Q: What does r2SCAN give for Ir1 Lu1 O6 Sr2 (space group P21/c) (T/K = 600)?
A: The a-axis lattice thermal conductivity of a single 100 nm grain is 1.8 W/(m·K), the lattice thermal conductivity κ_L of an individual 100 nm crystallite along the b axis is 1.8 W/(m·K) and the c-axis lattice thermal conductivity of a single 100 nm grain is 1.8 W/(m·K).

Q: What does r2SCAN give for SrTi(PO4)2 (space group C2/c) (at 600 K)?
A: The a-axis lattice thermal conductivity of a single 100 nm grain is 1.2 W/(m·K), the lattice thermal conductivity κ_L of an individual 100 nm crystallite along the b axis is 2.0 W/(m·K) and the c-axis lattice thermal conductivity of a single 100 nm grain is 1.6 W/(m·K).

Q: What does r2SCAN give for LaZnAl11O19 (space group P63mc) (at 600 K)?
A: The a-axis lattice thermal conductivity of a single 100 nm grain is 4.0 W/(m·K), the lattice thermal conductivity κ_L of an individual 100 nm crystallite along the b axis is 4.0 W/(m·K) and the c-axis lattice thermal conductivity of a single 100 nm grain is 2.7 W/(m·K).

Task: estimate the r2SCAN result for Ga1 Hf2 Pd2 Sb1 (space group I-42d) (T/K = 300).
Answer: a-axis lattice thermal conductivity of a single 100 nm grain 5.3 W/(m·K), lattice thermal conductivity κ_L of an individual 100 nm crystallite along the b axis 5.3 W/(m·K) and c-axis lattice thermal conductivity of a single 100 nm grain 4.7 W/(m·K)

Task: estimate the r2SCAN result for Cu1 In2 P1 S2 (space group I-4m2) (T/K = 300).
Answer: a-axis lattice thermal conductivity of a single 100 nm grain 4.2 W/(m·K), lattice thermal conductivity κ_L of an individual 100 nm crystallite along the b axis 4.2 W/(m·K) and c-axis lattice thermal conductivity of a single 100 nm grain 2.3 W/(m·K)

Q: What does r2SCAN+rVV10 give for Ba2 Mn1 S3 (space group Pnma) (T/K = 300)?
A: The a-axis lattice thermal conductivity of a single 100 nm grain is 1.5 W/(m·K), the lattice thermal conductivity κ_L of an individual 100 nm crystallite along the b axis is 2.4 W/(m·K) and the c-axis lattice thermal conductivity of a single 100 nm grain is 1.1 W/(m·K).

Q: What does r2SCAN+rVV10 give for Ag1 F2 (space group Pbcn) (T/K = 300)?
A: The a-axis lattice thermal conductivity of a single 100 nm grain is 1.2 W/(m·K), the lattice thermal conductivity κ_L of an individual 100 nm crystallite along the b axis is 1.0 W/(m·K) and the c-axis lattice thermal conductivity of a single 100 nm grain is 2.0 W/(m·K).

Task: estimate the r2SCAN result for ErZnAsO (space group P4/nmm) (at 600 K).
Answer: a-axis lattice thermal conductivity of a single 100 nm grain 3.0 W/(m·K), lattice thermal conductivity κ_L of an individual 100 nm crystallite along the b axis 3.0 W/(m·K) and c-axis lattice thermal conductivity of a single 100 nm grain 0.83 W/(m·K)

Task: estimate the r2SCAN result for Ge1 Hf3 (space group P42/n) (T/K = 300) (remark: metallic, and in good metals electrons carry most of the heat; the lattice part leaves out scattering by electrons, so may be too high).
Answer: a-axis lattice thermal conductivity of a single 100 nm grain 1.4 W/(m·K), lattice thermal conductivity κ_L of an individual 100 nm crystallite along the b axis 1.4 W/(m·K) and c-axis lattice thermal conductivity of a single 100 nm grain 2.2 W/(m·K)

Q: What does r2SCAN give for SrYAgSe2S (space group Cmcm) (at 600 K)?
A: The a-axis lattice thermal conductivity of a single 100 nm grain is 0.98 W/(m·K), the lattice thermal conductivity κ_L of an individual 100 nm crystallite along the b axis is 0.46 W/(m·K) and the c-axis lattice thermal conductivity of a single 100 nm grain is 0.65 W/(m·K).

Q: What does r2SCAN give for As1 Ca1 P1 (space group C2) (T/K = 300)?
A: The a-axis lattice thermal conductivity of a single 100 nm grain is 3.3 W/(m·K), the lattice thermal conductivity κ_L of an individual 100 nm crystallite along the b axis is 2.1 W/(m·K) and the c-axis lattice thermal conductivity of a single 100 nm grain is 2.9 W/(m·K).

Task: estimate the r2SCAN result for Al1 Nd3 Ni1 S7 (space group P63) (T/K = 300).
Answer: a-axis lattice thermal conductivity of a single 100 nm grain 1.0 W/(m·K), lattice thermal conductivity κ_L of an individual 100 nm crystallite along the b axis 1.0 W/(m·K) and c-axis lattice thermal conductivity of a single 100 nm grain 1.7 W/(m·K)

Task: estimate the r2SCAN result for As2 In1 La1 O8 (space group I-4) (T/K = 300).
Answer: a-axis lattice thermal conductivity of a single 100 nm grain 1.9 W/(m·K), lattice thermal conductivity κ_L of an individual 100 nm crystallite along the b axis 1.9 W/(m·K) and c-axis lattice thermal conductivity of a single 100 nm grain 1.2 W/(m·K)

Q: What does r2SCAN+rVV10 give for Ag1 In1 Mn1 Te3 (space group Cm) (T/K = 300)?
A: The a-axis lattice thermal conductivity of a single 100 nm grain is 0.95 W/(m·K), the lattice thermal conductivity κ_L of an individual 100 nm crystallite along the b axis is 1.4 W/(m·K) and the c-axis lattice thermal conductivity of a single 100 nm grain is 0.88 W/(m·K).

Q: What does r2SCAN+U give for As1 Mn1 O6 Sr2 (space group I4/m) (T/K = 600)?
A: The a-axis lattice thermal conductivity of a single 100 nm grain is 2.8 W/(m·K), the lattice thermal conductivity κ_L of an individual 100 nm crystallite along the b axis is 2.8 W/(m·K) and the c-axis lattice thermal conductivity of a single 100 nm grain is 1.9 W/(m·K).

Task: estimate the r2SCAN result for SrHo2S4 (space group Pnma) (at 300 K).
Answer: a-axis lattice thermal conductivity of a single 100 nm grain 1.0 W/(m·K), lattice thermal conductivity κ_L of an individual 100 nm crystallite along the b axis 2.8 W/(m·K) and c-axis lattice thermal conductivity of a single 100 nm grain 1.3 W/(m·K)

Q: What does r2SCAN+rVV10 give for rhombohedral YOCl (T/K = 600)?
A: The a-axis lattice thermal conductivity of a single 100 nm grain is 6.7 W/(m·K), the lattice thermal conductivity κ_L of an individual 100 nm crystallite along the b axis is 6.7 W/(m·K) and the c-axis lattice thermal conductivity of a single 100 nm grain is 0.58 W/(m·K).

Q: What does r2SCAN give for Mg2 Mo1 N4 Zn1 (space group I-42m) (T/K = 300)?
A: The a-axis lattice thermal conductivity of a single 100 nm grain is 13 W/(m·K), the lattice thermal conductivity κ_L of an individual 100 nm crystallite along the b axis is 13 W/(m·K) and the c-axis lattice thermal conductivity of a single 100 nm grain is 8.9 W/(m·K).

Q: What does r2SCAN+U give for Al1 In2 Mo1 O6 (space group R3) (T/K = 300)?
A: The a-axis lattice thermal conductivity of a single 100 nm grain is 6.1 W/(m·K), the lattice thermal conductivity κ_L of an individual 100 nm crystallite along the b axis is 6.1 W/(m·K) and the c-axis lattice thermal conductivity of a single 100 nm grain is 5.6 W/(m·K).

Q: What does r2SCAN give for Bi1 O6 Sr2 V1 (space group Cmc21) (T/K = 300)?
A: The a-axis lattice thermal conductivity of a single 100 nm grain is 1.2 W/(m·K), the lattice thermal conductivity κ_L of an individual 100 nm crystallite along the b axis is 0.70 W/(m·K) and the c-axis lattice thermal conductivity of a single 100 nm grain is 2.1 W/(m·K).

Q: What does r2SCAN give for Ho2 O2 S1 (space group P-3m1) (T/K = 300)?
A: The a-axis lattice thermal conductivity of a single 100 nm grain is 11 W/(m·K), the lattice thermal conductivity κ_L of an individual 100 nm crystallite along the b axis is 11 W/(m·K) and the c-axis lattice thermal conductivity of a single 100 nm grain is 5.1 W/(m·K).

Q: What does r2SCAN give for In3 S6 Sc1 (space group P21/m) (T/K = 300)?
A: The a-axis lattice thermal conductivity of a single 100 nm grain is 1.0 W/(m·K), the lattice thermal conductivity κ_L of an individual 100 nm crystallite along the b axis is 1.4 W/(m·K) and the c-axis lattice thermal conductivity of a single 100 nm grain is 0.61 W/(m·K).

Q: What does r2SCAN give for Mg2 N3 Ta1 (space group C2/c) (T/K = 300)?
A: The a-axis lattice thermal conductivity of a single 100 nm grain is 11 W/(m·K), the lattice thermal conductivity κ_L of an individual 100 nm crystallite along the b axis is 6.0 W/(m·K) and the c-axis lattice thermal conductivity of a single 100 nm grain is 14 W/(m·K).

Q: What does r2SCAN give for Ca1 Ga2 Mg2 N4 (space group Cm) (T/K = 600)?
A: The a-axis lattice thermal conductivity of a single 100 nm grain is 2.6 W/(m·K), the lattice thermal conductivity κ_L of an individual 100 nm crystallite along the b axis is 5.5 W/(m·K) and the c-axis lattice thermal conductivity of a single 100 nm grain is 3.0 W/(m·K).

Q: What does r2SCAN+U give for F6 Mg1 O2 V2 (space group P1) (T/K = 600)?
A: The a-axis lattice thermal conductivity of a single 100 nm grain is 2.0 W/(m·K), the lattice thermal conductivity κ_L of an individual 100 nm crystallite along the b axis is 2.0 W/(m·K) and the c-axis lattice thermal conductivity of a single 100 nm grain is 1.3 W/(m·K).

Q: What does r2SCAN give for low-temperature monoclinic BaBiO3 (space group P21/c) (T/K = 300)?
A: The a-axis lattice thermal conductivity of a single 100 nm grain is 1.3 W/(m·K), the lattice thermal conductivity κ_L of an individual 100 nm crystallite along the b axis is 1.2 W/(m·K) and the c-axis lattice thermal conductivity of a single 100 nm grain is 1.1 W/(m·K).

Q: What does r2SCAN+rVV10 give for Ga2 Mg1 Te4 (space group I-42m) (T/K = 600)?
A: The a-axis lattice thermal conductivity of a single 100 nm grain is 2.8 W/(m·K), the lattice thermal conductivity κ_L of an individual 100 nm crystallite along the b axis is 2.8 W/(m·K) and the c-axis lattice thermal conductivity of a single 100 nm grain is 1.0 W/(m·K).

Q: What does r2SCAN give for MnP4 (space group Cc) (at 600 K)?
A: The a-axis lattice thermal conductivity of a single 100 nm grain is 14 W/(m·K), the lattice thermal conductivity κ_L of an individual 100 nm crystallite along the b axis is 11 W/(m·K) and the c-axis lattice thermal conductivity of a single 100 nm grain is 10 W/(m·K).

Q: What does r2SCAN give for Br1 N1 Sr2 (space group R-3m) (T/K = 300)?
A: The a-axis lattice thermal conductivity of a single 100 nm grain is 3.5 W/(m·K), the lattice thermal conductivity κ_L of an individual 100 nm crystallite along the b axis is 3.5 W/(m·K) and the c-axis lattice thermal conductivity of a single 100 nm grain is 1.9 W/(m·K).

Q: What does r2SCAN give for Han purple (BaCuSi2O6) (space group I41/acd) (T/K = 600)?
A: The a-axis lattice thermal conductivity of a single 100 nm grain is 1.8 W/(m·K), the lattice thermal conductivity κ_L of an individual 100 nm crystallite along the b axis is 1.8 W/(m·K) and the c-axis lattice thermal conductivity of a single 100 nm grain is 0.48 W/(m·K).

Q: What does r2SCAN+rVV10 give for Ba2 Mg1 Sb2 (space group Ibam) (T/K = 600)?
A: The a-axis lattice thermal conductivity of a single 100 nm grain is 0.53 W/(m·K), the lattice thermal conductivity κ_L of an individual 100 nm crystallite along the b axis is 0.51 W/(m·K) and the c-axis lattice thermal conductivity of a single 100 nm grain is 0.87 W/(m·K).

Task: estimate the r2SCAN+rVV10 result for Ba1 Ca1 Cd1 Sb2 (space group Cmc21) (T/K = 300).
Answer: a-axis lattice thermal conductivity of a single 100 nm grain 1.6 W/(m·K), lattice thermal conductivity κ_L of an individual 100 nm crystallite along the b axis 1.1 W/(m·K) and c-axis lattice thermal conductivity of a single 100 nm grain 1.0 W/(m·K)